Simulation summary

We ran r2SCAN meta-GGA on an O atom (bonded to 2 In and 1 Ga; to 3 In and 1 Ga without the defect; 3.15 Å from the defect) at an O vacancy holding two H (charge 0; as two H on metals; the missing O was bonded to 2 In, 1 Ga and 1 Zn; nearest metals Zn at 2.0 Å, Ga at 2.4 Å, In at 2.5 Å, In at 2.5 Å and Ga at 3.3 Å) in InGaZnO4 (amorphous, low density, 4.75 g/cm³) (remark: such values missed their lab check; a learned potential made the glass) and found that its ¹⁷O C_Q is 1.81 MHz and its asymmetry parameter of the nuclear quadrupole interaction is 0.66.